First-principles data

cubic Ca3CdO4 (Pm-3m) | r2SCAN | magnetic moment: 0.00 μB per atom
La3Au3Bi2Sb2 (I213), temperature: 900, bands: hse06, doping: 20 | Boltzmann transport with scattering in proportion to the density of states (r2SCAN's bands fitted to HSE06's, without spin-orbit coupling) | Seebeck coefficient with 10²⁰ electrons per cm³ at 900 K, with scattering in proportion to the density of states: -163 μV/K | Seebeck coefficient with 10²⁰ holes per cm³ at 900 K, with scattering in proportion to the density of states: 300 μV/K
cubic LiSb4Se4S4 (F-43m) | r2SCAN+rVV10, from the Fermi surface | mean plasma frequency: 2.74 eV
cubic ordered Mg0.125Cd0.875Te (F-43m), (110) surface | r2SCAN+rVV10 | surface energy: 0.39 J/m²